First-principles data

| formula | case | method | remark | share of the named motion in the band [%] |
|---|---|---|---|---|
| α-cristobalite SiO2(101) with 4.9 single silanols per nm² | band of the bend of CH bonded to two C and Ru (mixed with the C-C stretch of CH bonded to two C and Ru; the 4th highest in wavenumber of 6 such; 2 modes per cell) at the reacting site after the step O-H* + RuCpEt(CO)2 → O-Ru(C5H5)(CO)2* + C2H6, 1.6 nm² cell | r2SCAN+rVV10 | the product may have lower forms | 56 |
| bare Cu(100) | band of the rock of CH3 bonded to N (mixed with the antisymmetric N-C stretch of CH3 bonded to N; the 4th highest in wavenumber of 4 such; one mode per cell) at the reacting site after the step SiMe3(NMe2) → SiMe3* + NMe2*, 1.0 nm² cell | r2SCAN+rVV10 | the product may have lower forms | 55 |
| bare Co(0001) surface | band of the bend of NH bonded to C and two Co (the 3rd highest in wavenumber of 3 such; one mode per cell) at the reacting site after the step aniline → NHPh* + H* (aniline dissociates at a bond to H), 0.8 nm² cell | r2SCAN+rVV10 | the product may have lower forms | 76 |
| OH-terminated α-Al$_{2}$O$_{3}$(0001) with 15.3 bridging OH nm⁻² | band of the bend of OH bonded to two Al (one mode per cell) at the reacting site after the step O-MoCl4* + H2O → O-MoCl3(OH)* + HCl (earlier: MoCl5 binds at O-H and loses Cl as HCl), 1.4 nm² cell | r2SCAN+rVV10 | the product may have lower forms | 76 |
| amorphous InGaZnO$_{4}$ surface carrying 6.9 × 10¹⁴ OH/cm² | band of the bend of OH bonded to two Zn (mixed with the bend of OH bonded to Ga; the higher in wavenumber of 2 such; one mode per cell) at the reacting site before the step O-SiH2(NEt2)* + H2O → O-SiH2(OH)* + HNEt2 (earlier: SiH2(NEt2)2 binds at O-H and loses NEt2 as HNEt2), 1.2 nm² cell | r2SCAN+rVV10 | one small patch, and a learned potential made the glass | 71 |
| OH-terminated monoclinic ZrO$_{2}$($\bar{1}$11) (4.5 bridging OH nm⁻²) | band of the Zr-O stretch of OH bonded to Zr (one mode per cell) at the reacting site after the step O-HfCl3* + H2O → O-HfCl2(OH)* + HCl (earlier: HfCl4 binds at O-H and loses Cl as HCl), 1.3 nm² cell | r2SCAN+rVV10 | the product may have lower forms; less sure, as it couples to atoms that were held | 68 |
| OH-covered monoclinic HfO$_{2}$($\bar{1}$11) (2.3 terminal OH nm⁻², 2.3 bridging OH nm⁻²) | band of the umbrella of CH3 bonded to C (mixed with the bend of CH bonded to two C and Ru; C-C stretch of CH bonded to two C and Ru; one mode per cell) at the reacting site after the step O-H* + Ru(EtCp)(dmpd) → O-Ru(EtCp)* + Hdmpd (dmpd = 2,4-dimethylpentadienyl), 1.3 nm² cell | r2SCAN+rVV10 | the product may have lower forms | 37 |
| p(2×2) asymmetric-dimer phase of bare Si(100) | band of the rock of CH3 bonded to C (mixed with the C-C stretch of CH3 bonded to C; rock of CH3 bonded to N; the lower in wavenumber of 2 such; 3 modes per cell) at the reacting site after the step Hf(NEtMe)4 → Hf(NEtMe)3* + NEtMe*, 1.2 nm² cell | r2SCAN+rVV10 | the product may have lower forms | 39 |
| adsorbate-free rutile SnO$_{2}$(110) | band of the skeletal bend at Sn bonded to six O (mixed with the Hf-O stretch of O bonded to Hf and three Sn; skeletal bend at Hf bonded to three Cl and three O; one mode per cell) at the reacting site after the step HfCl4 → HfCl3* + Cl*, 1.3 nm² cell | r2SCAN+rVV10 | the product may have lower forms; less sure, as it couples to atoms that were held | 33 |
| bare Al(111) surface | band of the skeletal bend at N bonded to two Al and two C (mixed with the symmetric Al-N stretch of N bonded to two Al and two C; one mode per cell) at the reacting site after the step SiMe3* → SiMe2* + Me* (earlier: SiMe3(NMe2) dissociates at its bond to NMe2), 1.1 nm² cell | r2SCAN+rVV10 | the product may have lower forms | 31 |
| bare Mo(110) surface | band of the twist of NH2 bonded to two Mo (mixed with the wag of NH2 bonded to two Mo; the higher in wavenumber of 2 such; one mode per cell) at the reacting site after the step N2H4 → NH2* + NH2* (N2H4 dissociates at its N-N bond), 1.1 nm² cell | r2SCAN+rVV10 | the product may have lower forms | 54 |
| bare Ru(0001) surface | band of the skeletal bend at C bonded to two C and four Ru (mixed with the antisymmetric Ru-C stretch of C bonded to two C and four Ru; antisymmetric Ru-C stretch of CH bonded to two C and two Ru; one mode per cell) at the reacting site after the step RuCp2 → C10H9Ru* + H* (RuCp2 dissociates at a C-H bond of a ring), 1.0 nm² cell | r2SCAN+rVV10 | the product may have lower forms | 26 |
| β-Si$_{3}$N$_{4}$(0001) (NH$_{2}$: 6.0 nm⁻², NH: 6.0 nm⁻²) | band of the antisymmetric Si-C stretch of CH3 bonded to Si (mixed with the rock of CH3 bonded to Si; 2 modes per cell) at the reacting site after the step N-H* + SiMe3Cl → N-SiMe3* + HCl, 1.5 nm² cell | r2SCAN+rVV10 | the product may have lower forms; less sure, as it couples to atoms that were held | 45 |
| Si$_{0.5}$Ge$_{0.5}$(100), with OH on each dimer's Si and H on its Ge, on alternate sides of the row | band of the rock of CH3 bonded to N (mixed with the antisymmetric deformation of CH3 bonded to N; the highest in wavenumber of 3 such; 3 modes per cell) at the reacting site after the step O-H* + Hf(NMe2)4 → O-Hf(NMe2)3* + HNMe2, 1.2 nm² cell | r2SCAN+rVV10 | one random arrangement of the alloy; the product may have lower forms | 60 |